Computed values

HSE06 hybrid DFT gives a substitutional tellurium atom in diamond cubic elemental silicon (Fd3̄m) (net magnetization 0 μB (q = +2), 1 μB (q = +1)) (remark: such barriers missed their lab check, and real ones can be far lower) a Marcus barrier for conduction-band electron capture by the +2 charge state of 1.34 eV.
HSE06 hybrid DFT gives nickel at the silicon position in 3C-carborundum (net magnetization 1 μB (q = +1), 2 μB (q = 0)) (remark: such barriers missed their lab check, and real ones can be far lower) a Marcus barrier for conduction-band electron capture by the +1 charge state of 1.88 eV and a Marcus hole-capture barrier, q = 0 of 0.04 eV.
HISS gives a carbon-vacancy complex in germanium-I (net magnetization 2 μB (q = -2), 1 μB (q = -3)) (remark: the spin is unsure; such barriers missed their lab check, and real ones can be far lower) a Marcus barrier for conduction-band electron capture by the -2 charge state of 0.02 eV and a Marcus hole-capture barrier, q = -3 of 0.89 eV.
DD-r²SCAN predicts that phosphorus at the oxygen position in alpha-quartz silicon(IV) oxide (overall spin moment 1 μB when the defect charge is +2, 2 μB when it is +1, metastable arrangement when it is +1) (remark: it has rearranged away from the named sites; the carrier changes its orbital on the way; one vibration describes it poorly; such barriers missed their lab check, and real ones can be far lower) has a Marcus barrier for conduction-band electron capture by the +2 charge state of 1.49 eV.
HISS predicts that cadmium at the silicon position in zinc-blende SiGe (ordered compound, not a random alloy, M_tot(q = 0) = 2 μB, M_tot(q = -1) = 1 μB) (remark: the spin is unsure; such barriers missed their lab check, and real ones can be far lower) has a Marcus barrier for conduction-band electron capture by the 0 charge state of 1.17 eV and a Marcus hole-capture barrier, q = -1 of 0.11 eV.
DD-r²SCAN predicts that a vacancy of O next to interstitial H in beta-Ga2O3 (C2/m) (on the O site with 3 Ga neighbours at a mean 1.91 Å, net spin 1 μB at charge +2 and 0 μB at charge +1, in a metastable form at charge +1) (remark: one charge is never the lowest (negative U); the pair isn't bound at some charges; such barriers missed their lab check, and real ones can be far lower) has a Marcus barrier for conduction-band electron capture by the +2 charge state of 0.25 eV.
HSE06 hybrid DFT gives magnesium at the silicon position in β-trisilicon tetranitride (net magnetization 1 μB (q = -1), 0 μB (q = -2)) (remark: such barriers missed their lab check, and real ones can be far lower) a Marcus hole-capture barrier, q = -2 of 0.09 eV.
r2SCAN meta-GGA gives tellurium at the oxygen position in monoclinic hafnium(IV) oxide (P2₁/c) (O site surrounded by 3 Hf atoms averaging 2.08 Å away, m_tot(q = +2) = 0 μB, m_tot(q = +1) = 1 μB) (remark: it has rearranged away from the named sites; one charge is never the lowest (negative U); such barriers missed their lab check, and real ones can be far lower) a Marcus barrier for conduction-band electron capture by the +2 charge state of 0.09 eV.
HISS gives a complex of a nitrogen monovacancy and calcium at the gallium position in hexagonal gallium mononitride (net magnetization 0 μB (q = +2), 1 μB (q = +1)) (remark: such barriers missed their lab check, and real ones can be far lower) a Marcus barrier for conduction-band electron capture by the +2 charge state of 0.90 eV, a height of the crossing point above the initial-state minimum in the configuration coordinate diagram, hole capture at q = +1 of 0.05 eV and a Marcus hole-capture barrier, q = +1 of 0.03 eV.
r2SCAN meta-GGA gives rhodium in an interstitial position in corundum (aluminum(III) oxide) (net magnetization 2 μB (q = +1), 1 μB (q = 0)) (remark: such barriers missed their lab check, and real ones can be far lower) a Marcus barrier for conduction-band electron capture by the +1 charge state of 0.01 eV and a Marcus hole-capture barrier, q = 0 of 0.88 eV.
r2SCAN meta-GGA predicts that interstitial O in bixbyite In2O3 (Ia-3) (net spin 1 μB at charge -1 and 0 μB at charge -2) (remark: one charge is never the lowest (negative U); the host also self-traps holes; such barriers missed their lab check, and real ones can be far lower) has a Marcus hole-capture barrier, q = -2 of 0.06 eV.
HSE06 hybrid DFT gives osmium at the gallium position in indium gallium zinc oxide (InGaZnO₄) (P2/m) (cation-ordered cell, M = 2 μB at charge +3, M = 1 μB at charge +2) (remark: the carrier changes its orbital on the way; such barriers missed their lab check, and real ones can be far lower) a Marcus barrier for conduction-band electron capture by the +3 charge state of 0.27 eV, a height of the crossing point above the initial-state minimum in the configuration coordinate diagram, hole capture at q = +2 of 0.00 eV and a Marcus hole-capture barrier, q = +2 of 0.00 eV.
HSE06 hybrid DFT gives gallium at the phosphorus position in zinc-blende indium monophosphide (net magnetization 2 μB (q = 0), 1 μB (q = -1)) (remark: the spin is unsure; the carrier changes its orbital on the way; such barriers missed their lab check, and real ones can be far lower) a Marcus barrier for conduction-band electron capture by the 0 charge state of 0.08 eV and a Marcus hole-capture barrier, q = -1 of 0.27 eV.
HISS gives cobalt at the hafnium position in hafnium zirconate (HfZrO₄) (Pc) (net magnetization 5 μB (q = 0), 4 μB (q = -1)) (remark: the same atoms are lower as another defect; a real capture probably passes through an excited state; the carrier changes its orbital on the way; the host also self-traps holes; such barriers missed their lab check, and real ones can be far lower) a Marcus hole-capture barrier, q = -1 of 0.01 eV.
DD-r²SCAN predicts that a vacancy of Hf in HfSiO4 (I41/amd) (net spin 0 μB at charge -2 and 1 μB at charge -3) (remark: a lower electronic state was found; one charge is never the lowest (negative U); one vibration describes it poorly; such barriers missed their lab check, and real ones can be far lower) has a Marcus barrier for conduction-band electron capture by the -2 charge state of 0.18 eV, a height of the crossing point above the initial-state minimum in the configuration coordinate diagram, hole capture at q = -3 of 0.06 eV and a Marcus hole-capture barrier, q = -3 of 0.12 eV.
HISS predicts that Hg on Al's site in wurtzite AlN (P63mc) (net spin 1 μB at charge 0 and 0 μB at charge -1) (remark: such barriers missed their lab check, and real ones can be far lower) has a Marcus hole-capture barrier, q = -1 of 0.30 eV.
HSE06 hybrid DFT predicts that fluorine in an interstitial position in m-zirconium(IV) oxide (overall spin moment 1 μB when the defect charge is 0, 0 μB when it is -1, metastable arrangement when it is 0) (remark: from an extrapolated curve; such barriers missed their lab check, and real ones can be far lower) has a Marcus barrier for conduction-band electron capture by the 0 charge state of 1.08 eV.